Simulation summary

DFT-PBEsol gives WAg5Zn4 [P4/mmm] (remark: without LO-TO splitting) a highest zone-center phonon frequency of 184 cm-1.

EV93 predicts that Y4BiTe3 [Fmmm] has a density of states within about 0.4 eV of the Fermi level of 0.532 states/eV per atom.

PET-OMAD-S (machine-learned potential) gives Pd5AuSn3 [P6_3/mcm] a lowest optical phonon at the zone centre (negative if imaginary) of -30.38 cm⁻¹.

DFT (r2SCAN) predicts that ZrPtAl [P-62m] (under uniaxial strain of -3% in the [1-100] direction, other dimensions fixed) has a mean distance to the nearest neighbour of 2.640 Å, a shortest distance from Al to its first shell of neighbours of 2.558 Å and a longest distance from Al to its first shell of neighbours of 3.166 Å.

DFT (r2SCAN) gives ordered Hf2.5Zr0.5C [C2] (fixed Hf5ZrO2 cell) a mean distance to the nearest neighbour of 2.236 Å and a mean distance from the C site to its 6 nearest neighbours of 2.241 Å.

BLYP+D3 predicts that InAl4AsSb4 [I-4] (at 1 GPa) has a hole mass (harmonic mean over directions) of 0.158 m_e.

DFT-PBEsol predicts that CsPbInCl6 [P312] (remark: doubtful) has a hole mass (harmonic mean over directions) of 7.545 m_e.

DFT-PBEsol gives Mn2Rh3Ge [P-3m1] (at 9 GPa) a net magnetic moment of 1.49 μB/atom.

r2SCAN+D3(BJ) predicts that Na2La2SbCl5 [I4/mmm] has a volume of 33.7 Å³/atom.

rev-vdW-DF2 gives Ta2SnS4Te2 [P3m1] a volume of 22.8 Å³/atom.

DFT (r2SCAN) predicts that Cu2SnTe3 [Cc] (-2% axial strain in the [001] direction) has a lattice constant a of 7.486 Å, a lattice constant b of 13.07 Å, a lattice constant c of 7.365 Å, a density of 6.107 g/cm³, a mean distance to the nearest neighbour of 2.599 Å and a shortest distance from Te to its first shell of neighbours of 2.554 Å. In experiments on unstrained Cu2SnTe3 (phase not stated), the density is 6.23 g/cm³ (directly measured, not X-ray).

DFT (r2SCAN) gives TiFeNiGa [F-43m] (remark: not the ground state; doubtful) a net magnetic moment of 0.26 μB/atom.

hybrid DFT (HSE06) predicts that GaLuO3 [R3m] has a computed smallest direct gap of 2.961 eV.

DFT (r2SCAN) predicts that YAuOS [Cmme] has a formation energy of -2.18 eV/atom.

DFT (r2SCAN) gives SiCP2 [P2_1] a formation energy of 0.45 eV/atom.

DFT (r2SCAN) predicts that Au4Ag4Cd [I4/mmm] has a density of 13.93 g/cm³, a mean distance to the nearest neighbour of 2.901 Å, a lattice constant a of 8.782 Å, a lattice constant c of 4.117 Å and a mean distance from the Cd site to its 12 nearest neighbours of 2.933 Å.